Calculated properties

## SnSrAs2 (I4/mcm, No. 140)
r²SCAN+rVV10 results
bulk modulus: 48 GPa